Calculated properties

formula  case  method  remark  result
GaAs (F-43m) with Zn on 3.7% of the Ga sites (8.1×10²⁰ cm⁻³)  periodic array of neutral dopants, at the undoped r2SCAN lattice, no spin-orbit coupling  TASK on r2SCAN geometries  not checked against measurements  E_F depth below E_V (undoped host in the RBA, same hole density p) 0.263 eV; Fermi-level density of states N(E_F) for the same number of holes in rigid host bands 4.9e+21 per eV per cm³
tantalum-doped 2H-MoS₂ (P63/mmc) at a doping level of 3.7×10²⁰ atoms/cm³ (2% Mo-site substitution)  bulk layered crystal, periodic array of neutral dopants, at the undoped r2SCAN+rVV10 lattice, no spin-orbit coupling  r2SCAN on r2SCAN+rVV10 geometries  not checked against measurements  E_F depth below E_V (undoped host in the RBA, same hole density p) 0.241 eV; Fermi-level density of states N(E_F) for the same number of holes in rigid host bands 2.3e+21 per eV per cm³
arsenic-doped 2H-MoSe₂ (P63/mmc) at a doping level of 5.0×10²⁰ atoms/cm³ (1.56% Se-site substitution)  bulk layered crystal, periodic array of neutral dopants, at the undoped r2SCAN+rVV10 lattice, no spin-orbit coupling  LAK on r2SCAN+rVV10 geometries  not checked against measurements  E_F depth below E_V (undoped host in the RBA, same hole density p) 0.244 eV; Fermi-level density of states N(E_F) for the same number of holes in rigid host bands 3.2e+21 per eV per cm³
niobium-doped 2H-MoTe₂ (P63/mmc) at a doping level of 4.1×10²⁰ atoms/cm³ (3.12% Mo-site substitution)  bulk layered crystal, periodic array of neutral dopants, at the undoped r2SCAN+rVV10 lattice, no spin-orbit coupling  TASK on r2SCAN+rVV10 geometries  not checked against measurements  E_F depth below E_V (undoped host in the RBA, same hole density p) 0.113 eV; Fermi-level density of states N(E_F) for the same number of holes in rigid host bands 6.8e+21 per eV per cm³
Mg-substituted InAs (F-43m, In-site dopant fraction 6.25%, dopant concentration 1.1×10²¹ cm⁻³)  periodic array of neutral dopants, at the undoped r2SCAN+rVV10 lattice, no spin-orbit coupling  r²SCAN  not checked against measurements  E_F depth below E_V (undoped host in the RBA, same hole density p) 0.282 eV; Fermi-level density of states N(E_F) for the same number of holes in rigid host bands 6.3e+21 per eV per cm³
7.6×10²⁰ cm⁻³ Ga-doped SiC (polytype 3C, F-43m, Si-site dopant fraction 1.56%)  periodic array of neutral dopants, at the undoped r2SCAN lattice, no spin-orbit coupling  LAK on r2SCAN geometries  not checked against measurements  E_F depth below E_V (undoped host in the RBA, same hole density p) 0.099 eV; Fermi-level density of states N(E_F) for the same number of holes in rigid host bands 1.1e+22 per eV per cm³
bulk InAs (F-43m) in which 3.7% of the arsenic sites are occupied by germanium (impurity density 6.6×10²⁰ cm⁻³)  periodic array of neutral dopants, at the undoped r2SCAN+rVV10 lattice, no spin-orbit coupling  r²SCAN  not checked against measurements  E_F depth below E_V (undoped host in the RBA, same hole density p) 0.203 eV; Fermi-level density of states N(E_F) for the same number of holes in rigid host bands 5e+21 per eV per cm³
B-doped Si₃Ge (P-4m2, 0.694% of Si sites substituted, 2.5×10²⁰ cm⁻³)  ordered alloy, periodic array of neutral dopants, site beside 4 Si, at the undoped r2SCAN lattice, site symmetry -42m, no spin-orbit coupling  LAK on r2SCAN geometries  not checked against measurements; another form is close in energy, and other methods may prefer it  E_V − E_F 0.144 eV; E_CBM − E_F 1.049 eV
arsenic-doped 2H-WS₂ (P63/mmc) at a doping level of 5.7×10²⁰ atoms/cm³ (1.56% S-site substitution)  bulk layered crystal, periodic array of neutral dopants, at the undoped r2SCAN+rVV10 lattice, no spin-orbit coupling  LAK on r2SCAN+rVV10 geometries  not checked against measurements  E_V − E_F 0.341 eV; E_CBM − E_F 1.488 eV
SiC (polytype 3C, space group F-43m, dopant Al, Si-site dopant occupancy 6.25%, concentration 3.0×10²¹ cm⁻³)  periodic array of neutral dopants, at the undoped r2SCAN lattice, no spin-orbit coupling  LAK on r2SCAN geometries  not checked against measurements  Fermi energy measured down from the top of the valence band in the dopant-free host with as many holes and a uniform neutralizing background 0.265 eV
InP (F-43m) with C on 3.7% of the P sites (7.3×10²⁰ cm⁻³)  periodic array of neutral dopants, at the undoped r2SCAN+rVV10 lattice, no spin-orbit coupling  HSE06 on r2SCAN geometries  not checked against measurements  E_V − E_F 0.202 eV; E_CBM − E_F 1.446 eV
bulk SiGe (F-43m) in which 3.7% of the silicon sites are occupied by aluminum (impurity density 8.7×10²⁰ cm⁻³)  ordered alloy, periodic array of neutral dopants, at the undoped r2SCAN lattice, no spin-orbit coupling  LAK on r2SCAN geometries  not checked against measurements  Fermi energy measured down from the top of the valence band in the dopant-free host with as many holes and a uniform neutralizing background 0.320 eV